Calculated properties

nickel monosilicide (NiSi) (Pnma, #62), Ir$_\text{Ni}$ center by RPBE (remark: not checked against measurements) → formation energy relative to that of Ir's most stable site (extreme Ni-rich limit, where a native defect costs no energy) 0.00 eV, formation energy relative to that of Ir's most stable site (extreme Si-rich limit, where a native defect costs no energy) 0.00 eV, formation energy relative to that of Ir's most stable site (chemical potentials midway between their two extremes) 0.00 eV
ruthenium aluminide (RuAl) (Pm$\bar{3}$m, #221), Ir$_\text{Ru}$ center by RPBE (remark: not checked against measurements) → formation energy relative to that of Ir's most stable site (extreme Ru-rich limit, where a native defect costs no energy) 0.00 eV, formation energy relative to that of Ir's most stable site (extreme Al-rich limit, where a native defect costs no energy) 0.00 eV, formation energy relative to that of Ir's most stable site (chemical potentials midway between their two extremes) 0.00 eV